Al6Cu4Ca (space group P-6m2); r2SCAN, from the Fermi surface; mean plasma frequency: 4.72 eV
AgCTeO3F3 (space group R-3); r2SCAN+rVV10; volume: 17.0 Å³ per atom
ScBiTe3 (space group R3m); the study of doping limits (r2SCAN+rVV10, against HSE06's band edges); n-type doping limit below the conduction-band bottom: 0.67 eV; p-type doping limit above the valence-band top: -0.32 eV
Pt8V (space group I4/mmm); r2SCAN meta-GGA (remark: the magnetic order is undecided); magnetic moment: 0.02 μB per atom
ilmenite SnZnO3; optB86b-vdW; formation energy: -1.66 eV per atom
open-framework Si (Si24), chromium on a lattice site; r2SCAN, against HSE06's band edges; defect's acceptor level, above the valence-band top: 0.65 eV; defect's deepest level, from the nearer band edge: 0.38 eV
Ga2ZnS4 (space group P-42m); r2SCAN meta-GGA; shear modulus: 35 GPa; Young's modulus: 87 GPa
Cu5Au6 (space group Immm); DFT-LDA; bulk modulus: 169 GPa
CaInBr3 (space group Cmcm); r2SCAN+rVV10; magnetic moment: 0.00 μB per atom
Zr5C3N2 (space group R-3m); r2SCAN+rVV10; magnetic moment: 0.00 μB per atom
Au5Mg2 (space group C2/c); r2SCAN meta-GGA; formation energy: -0.40 eV per atom
Ge3AsP2 (20-1) (space group C2/m); r2SCAN+rVV10; surface energy: 0.16 J/m²
Zn7Mo6O24 (space group P-1); r2SCAN+U; energy of a vacancy of O in a face: 3.64 eV
Rh7InBa8F40 (1-10) (space group P-1); r2SCAN meta-GGA; surface energy: 0.22 J/m²
AgHg2InS4 (space group I-42m); a fit to the RPA's screening (on r2SCAN's bands); inverse range of the screening: 1.20 Å⁻¹
In2Pd2La (space group P2_1/m); r2SCAN meta-GGA; volume: 23.0 Å³ per atom